DFT results

With hybrid DFT (HSE06), we obtain for a hydrogen dopant on a sulfur site in galena (PbS) in Fm-3m a distance from the H atom to its nearest neighbour, Pb (charge +1) of 2.26 Å and a displacement of the H atom from the lattice site (charge +1) of 0.96 Å.